Formula  Symmetry  Functional  Result
Ca2Pd4Sn3  Cmce  r2SCAN  colour parameter L* 80; CIELAB a* (+ red, − green) 2; b* (CIELAB color) 14; C* (CIELAB color) 14
Li7AmO6  R3  r2SCAN  V/N 10 A^3/atom
BaC2O4·2H2O  P2_1/c  r2SCAN+rVV10  ΔEf -1.6 eV atom⁻¹
iron monoboride (FeB)  I4_1/amd  r2SCAN  ρλ figure of merit along the worst transport axis 18.0 ×10⁻¹⁶ Ω m²; degree of spin polarization of the current -5 %
Y2AuGa7  P4mm  r2SCAN  minimum Ga–Ga interatomic distance 2.39 Å; nearest-neighbour bond length d(Au–Ga) 2.45 Å; nearest-neighbour bond length d(Y–Ga) 3.21 Å
MgMn6(PO4)6  P1  r2SCAN+U  nearest-neighbour bond length d(P–O) 1.49 Å; nearest-neighbour bond length d(Mn–O) 1.86 Å; nearest-neighbour bond length d(Mg–O) 2.07 Å
La6Au2N  P21/c  r2SCAN  occupation n_5d per La atom 2.1; barycentre of the filled part of the La 5d band referenced to the Fermi energy -1.51 eV; occupation n_4f per La atom 0.1; barycentre of the filled part of the La 4f band referenced to the Fermi energy -1.75 eV; occupation n_5d per Au atom 9.4; barycentre of the filled part of the Au 5d band referenced to the Fermi energy -5.06 eV
CaRuGe2  P2_1/m  r2SCAN  bulk modulus K 96 GPa
AgBi2US6  R3  r2SCAN+rVV10 shifted to the HSE06 gap  ordinary refractive index at 589 nm 3.44; c-axis refractive index at 589 nm 3.34
Sr2Pt4AuGe3  P-4m2  r2SCAN  reflectance at 450 nm 50 %; reflectance at 550 nm 51 %; reflectance at 633 nm 57 %; reflectance at 650 nm 59 %
Sr2InAlSe5  Cmc21  r2SCAN+rVV10  energy separation ΔE to the next valence band 0.00 eV
CsAgMgBr4  P21/m  r2SCAN+rVV10  ΔEf -1.4 eV atom⁻¹